{"compound": "tetragonal AcAgBi₂", "space_group": "P4/nmm, tetragonal", "method": "r2SCAN meta-GGA", "OOH adsorption energy (r2SCAN) [eV]": 2.28}
{"compound": "rhombohedral TbBr(0001)", "space_group": "R3̄m, rhombohedral", "method": "r2SCAN meta-GGA", "OOH adsorption energy (r2SCAN) [eV]": 4.043}